DFT results

vdW-DF-cx run on V₃W (Fm3̄m), neutral vanadium on the W site, 32-atom cell, W-rich (remark: doubtful: it includes the strain energy of another functional's geometry) finished: formation enthalpy = 0.3 eV
PBEsol run on Ce₂In (112̄0) surface (P6₃/mmc), 10.7 Å film finished: average nearest-neighbor distance = 3.004 Å, geometric slab thickness excluding atomic radii = 8.345 Å, smallest interatomic separation = 2.713 Å